1. monoclinic HfO2 (space group P21/c), S on O's site next to interstitial Cu, in its lowest form at each charge: r2SCAN (remark: not checked against measurements) relaxation volume in charge state +1 with the Fermi level at the valence band maximum 7.1 Å³, charge-state +1 relaxation volume, Fermi level pinned to the conduction band edge 8.0 Å³, linear strain dependence of the formation energy under in-plane biaxial tension on (001), defect charge +1, Fermi level pinned at the valence band edge -351 meV/%, first derivative of the defect formation energy with respect to tensile strain, [100] uniaxial stress, q = +1, Fermi level pinned at the top of the valence band -2 meV/%